{"formula": "Sc2GeTe4", "sg": "C2/m", "xc": "r²SCAN", "crystallographic density D_x [g/cm^3]": 5.33, "signed distance to the hull of all other phases (positive above) [meV/atom]": 49, "energy of cohesion [eV/atom]": 4.00}